First-principles data

According to r2SCAN, tetragonal intermetallic Fe₂Zn₅ (P4/mbm) has an elongation of the Wulff polyhedron of 1.02, a Wulff shape flatness of 1, a proportion of the equilibrium particle surface occupied by the dominant facet type of 30 %, an area-weighted mean surface energy from the Wulff construction of 1.44 J/m^2, a nanoparticle formation energy (size 5 nm) of 0.179 eV/atom and a degree of sphericity of the equilibrium crystal habit of 0.95.
According to r2SCAN, tetragonal CuBS₂ (I4̄2d) has an elongation of the Wulff polyhedron of 1.29, a Wulff shape flatness of 1, a proportion of the equilibrium particle surface occupied by the dominant facet type of 54 %, an area-weighted mean surface energy from the Wulff construction of 0.41 J/m^2, a nanoparticle formation energy (size 5 nm) of -0.397 eV/atom and a degree of sphericity of the equilibrium crystal habit of 0.89.